DFT results

PBEsol + harmonic transition-state theory on rescaled r2SCAN geometries and vibrations predicts that N migration by the interstitial mechanism in TiSi2 (space group Fddd) (with a the shortest axis and c the longest, in the fastest direction, along [010]) (remark: not checked against measurements) has a log₁₀[D(100 °C)/(m² s⁻¹)] of -17.6, a log₁₀[D(400 °C)/(m² s⁻¹)] of -12.5, a log₁₀[D(800 °C)/(m² s⁻¹)] of -10.1, an activation energy for diffusion from the Arrhenius slope at 400 °C of 0.85 eV and a log₁₀[D₀/(m² s⁻¹)] at 400 °C of -6.1.
rev-vdW-DF2 gives inward hopping of S at the Ir (111) facet (1.7 S/nm², most stable surface site → most stable subsurface site within the top 2.15 Å) (remark: not checked against measurements) an overall barrier height excluding zero-point energy of 4.32 eV, a barrier zero-point correction ΔZPE of -0.01 eV and an attempt frequency at 300 °C of 4.9e+12 s⁻¹.
transition-state theory on rev-vdW-DF2//r2SCAN+rVV10 predicts that the reaction O-H* + Hf(NMe2)4 → O-Hf(NMe2)3* + HNMe2 (Hf(NMe2)4 = tetrakis(dimethylamido)hafnium) on a-Ta2O5 slab with 4.7 surface OH per nm² (at a gas pressure of 10 Pa, in a 1.27 nm² simulation cell) (remark: this method missed its lab check on sticking probabilities; an upper limit; no saddle was found; one patch of a glass that a learned potential made; the slab has a lower form; with estimated vibrations) has a base-10 logarithm of the reactive sticking coefficient, 250 °C of 0.0.
r²SCAN predicts that substitutional S solute on the Ru site at the (0001) growth fault (I1) in ruthenium (space group P6_3/mmc, #194) has a Bader charge of S at the site nearest the fault plane of -0.58 e, a dNN(S), site closest to fault plane of 2.371 angstrom, a net atomic charge of S from Bader analysis, far from the fault of -0.55 e, a dNN(S) far from the fault of 2.366 angstrom and a relaxation volume far from the fault of 1.6 Å3.
ωB97M-V//r2SCAN+rVV10 gives the reaction CHO2* + H2 → HCOOH + H* at a full inhibitor layer of HCOOH (bound by HCOOH + NH2* → CHO2* + NH3; 4.3 per nm²) on amorphous Si3N4 with 4.3 NH2 and 4.3 NH per nm² (1.16 nm² cell) (remark: r2SCAN+rVV10 missed its lab check on layers' densities and losses; its edge-sharing tetrahedra may be unusually reactive; one patch of a glass that a learned potential made; the slab has a lower form) an activation barrier from the adsorbed state of 2.22 eV, a TS energy relative to separated reactants of 2.09 eV, an adsorbed-product state energy with respect to the isolated reactants of 0.82 eV, a reaction energy from the separated reactants to the separated products of 1.03 eV and a byproduct desorption energy, E_des of 0.22 eV.
LAK on r2SCAN geometries gives a Zn atom (bonded to 4 O; 3.44 Å from the defect) at an O vacancy holding one H (charge -1; as H on metal; the missing O was bonded to 2 In and 2 Zn; nearest metals In at 1.6 Å, In at 1.9 Å, In at 2.5 Å, Zn at 2.5 Å and Zn at 2.8 Å) in In-Ga-Zn oxide (amorphous, 5:1:6 metal atomic ratio) (remark: such values missed their lab check; a learned potential made the glass; it may ionize in a larger cell; metals trap two of the electrons, and in HSE06 such forms are almost never as stable as charge +1; includes a lasting rearrangement of the glass; the sign means little, as η is near 1) a QCC C_Q for Zn-67 of 14.7 MHz.
r²SCAN predicts that an O atom (bonded to 1 In and 2 Zn; 1.68 Å from the defect) at interstitial H (charge +1; as a hydroxyl; nearest metals Zn at 2.4 Å, Zn at 2.4 Å, In at 2.6 Å, Zn at 2.7 Å and In at 2.9 Å) in amorphous InGaZnO4 quenched at 3 K/ps (remark: not checked against measurements; a learned potential made the glass; without the cell's charged background, about 0.2 eV higher per unit of positive charge; with the core hole its sign may differ) has an initial-state chemical shift of the O 1s binding energy from its mean in the defect-free film of 0.06 eV and an initial-state oxygen 1s core-electron binding energy minus that of the same atom without the defect of 0.32 eV.
DD-r2SCAN predicts that P on O's site in α-quartz SiO2 (space group P3221) (net spin 1 μB at charge +2 and 2 μB at charge +1, in a metastable form at charge +2) (remark: it has rearranged away from the named sites; the spin is unsure) has a (+/2+) thermodynamic transition level above the valence band edge of 3.10 eV and a (+/2+) thermodynamic transition level below the conduction band edge of 7.48 eV.